tetragonal Ga2PN in P-4m2, #115, chemically ordered, P222 | MACE-MPA-0 (machine-learned potential) | volume per atom 16.1 Å³/atom
monoclinic Ga2AlBAs4 in Pm, #6, uniaxially strained by +1.5% along [100], zero transverse strain | MS2 | orientationally averaged effective hole mass (harmonic average) 0.164 m_0
cubic MgZrRuSn in F-43m, #216 | SevenNet-l3i5 (machine-learned potential) | ΔEf -0.18 eV/atom
Ni3In2 in R-3m | PBE | ΔEf -0.14 eV/atom
Pb2BiNbO6 in Pmm2 | LDA (remark: doubtful) | orientationally averaged effective hole mass (harmonic average) 1.496 m_0
tetragonal ordered PbS0.2Te0.8 in I4/mmm, #139, (001) plane strained biaxially by +1.5% | PBE | energy relative to the unstrained structure 4.850 meV atom⁻¹ | mean biaxial stress (tension positive) 1.485 GPa
hexagonal cadmium telluride | PBE | shear modulus (VRH average) 12.92 GPa | isotropic Young's modulus in the Voigt–Reuss–Hill (VRH) scheme 34.50 GPa | C11 53.12 GPa | C12 28.26 GPa | C13 22.42 GPa [experiment: CdTe (F-43m): shear modulus = 14 GPa (polycrystal, 298 K); CdTe (cubic, F-43m): Young's modulus = 36.52 GPa]
Y2InGaS6 in P-6m2, at 4.5 GPa | HSE06@PBE | theoretical Eg (direct) 1.461 eV
orthorhombic CoCu in Cmmm, #65 | WC | DOS near EF (about ±0.2 eV) 0.965 states/eV per atom | average vF 3.361 10⁵ m/s | spin polarization around the Fermi energy -66.64 % | maximum spin magnetic moment on a single atom 1.682 μ_B
trigonal AuAgPdSn in P3m1, #156 | PBEsol | volume per atom 20.3 Å³/atom
rhombohedral ordered LiTa0.5Nb0.5S3 in R3, #146, (0001) plane strained biaxially by +2% | GW (G0W0 from PBEsol) | theoretical Eg (direct) 1.653 eV
ScGaAl2N4 in Pm, +1.8% shear strain between [001] and [010] | PBE | energy relative to the unstrained structure 0.871 meV atom⁻¹ | tangential stress 1.311 GPa
trigonal ordered Cd0.25Hg0.25Zn0.5S in P3m1, #156, (0001) plane strained biaxially by +2% | PBEsol | orientationally averaged effective hole mass (harmonic average) 0.370 m_0 | energy relative to the unstrained structure 5.499 meV atom⁻¹ | mean biaxial stress (tension positive) 2.090 GPa
monoclinic In3Ga2AlP6 in Cm, #8 | MACE-MPA-0 (machine-learned potential) | volume per atom 23.7 Å³/atom
monoclinic ordered InBr0.25Cl0.25I0.5 in Cm, #8, at 1.5 gigapascals | PBEsol | wavenumber of the lowest-lying optical phonon at the Brillouin zone centre (negative if imaginary) 25.35 1/cm
orthorhombic Mg2ZnS3 in Immm, #71 | PBE | volume per atom 17.5 Å³/atom